Calculated properties

(100)-oriented ordered Mg0.125Hg0.875Te surface (F-43m, cubic)
functional: r2SCAN+rVV10
surface energy: 0.23 J/m2

(101)-oriented L10 FePt surface
functional: r2SCAN
surface energy: 1.85 J/m2

Rb3K11(Se3)(PO4)4 (P1), (1-12) surface
functional: r2SCAN
remark: perhaps lowered by a distortion
surface energy: 0.29 J/m2

(101)-oriented Co4RhGa8 surface (P4/mmm, tetragonal)
functional: r2SCAN
surface energy: 1.33 J/m2

MnCoAl (P4mm), (110) surface
functional: r2SCAN
surface energy: 2.00 J/m2

Ba4Mn2ScSbO10F (I41md), (103) surface
functional: r2SCAN
remark: may be polar
surface energy: 1.00 J/m2

(11-20)-oriented Zn6In3GaAl2S15 surface (P31m, trigonal)
functional: r2SCAN+rVV10
surface energy: 0.64 J/m2

(110)-oriented Cs2AgBi surface (Cmcm, orthorhombic)
functional: r2SCAN+rVV10
surface energy: 0.34 J/m2

LiFeAlH6 (R3), (01-15) surface, no spin
functional: r2SCAN
surface energy: 0.63 J/m2

cyclododecasulfur (S), (110)-oriented surface
functional: r2SCAN+D4
surface energy: 0.11 J/m2

(11-2)-oriented LaMoN3 surface (Cm, monoclinic)
functional: r2SCAN
remark: may be polar
surface energy: 1.22 J/m2

(310)-oriented MnFe2F8 surface (Cmmm, orthorhombic)
functional: r2SCAN+U
surface energy: 0.47 J/m2

(001)-oriented Y2CdS4 surface (I-4m2, tetragonal)
functional: r2SCAN+rVV10
surface energy: 0.75 J/m2

(100)-oriented Ba21Bi8Br18 surface (Fm-3m, cubic)
functional: r2SCAN
surface energy: 0.22 J/m2

(11-20)-oriented Hf8N7 surface (P-3m1, trigonal)
functional: r2SCAN
surface energy: 2.52 J/m2

Nb4O5 (P42/nmc), (101) surface
functional: r2SCAN
surface energy: 1.81 J/m2